| Crystal | Symmetry | Case | Method | Remark | Formation enthalpy [eV/atom] |
|---|---|---|---|---|---|
| Ag2HgGeTe4 | Pmn21 | - | DFT (PBEsol) | - | -0.06 |
| Cd3SnSeTe3 | R3m | - | MACE-MPA-0 (machine-learned potential) | - | -0.35 |
| Zr3Co8In | P3m1 | spins ferromagnetic | MS0 | doubtful: it includes the strain energy of another functional's geometry | -0.37 |
| Ti<sub>2</sub>VSn | P4<sub>2</sub>/mmc | - | TM | doubtful: it includes the strain energy of another functional's geometry | -0.30 |
| MnFe8Pt2Pd | Amm2 | - | r2SCAN+rVV10 | not the ground state; doubtful: it includes the strain energy of another functional's geometry | -0.12 |
| TiTa<sub>3</sub>C<sub>2</sub> | C2/m | - | rVV10 | doubtful: it includes the strain energy of another functional's geometry | -0.60 |
| Sc<sub>3</sub>SiSe<sub>2</sub> | C2/m | C2/m ordering | DFT (PBEsol) | - | -1.42 |
| La<sub>2</sub>GaTe | R-3m | - | AM05 | - | -0.98 |